According to r2SCAN ΔSCF on r2SCAN+rVV10 geometries, a Ni atom (bonded to 4 C, and to 3 Ru of the surface) of intact adsorbed NiCp2 on O(2×2)/Ru(0001) surface with hcp-site O at 1/4 ML coverage (0.99 nm⁻² coverage) (remark: not checked against measurements; partly dissociated, with a bond stretched by over 18%; less sure for a transition metal in a compound) has a core-level Ni 2p3/2 binding-energy shift (relative to Ni bonded to 4 C in gaseous Ni(CO)4, after adding the adsorbate-free surface's work function) of -4.84 eV, an initial-state part of the Ni 2p3/2 shift (relative to Ni bonded to 4 C in gaseous Ni(CO)4, after adding the adsorbate-free surface's work function) of -1.93 eV and a final-state (screening) part of the Ni 2p3/2 shift (relative to Ni bonded to 4 C in gaseous Ni(CO)4, after adding the adsorbate-free surface's work function) of -2.91 eV.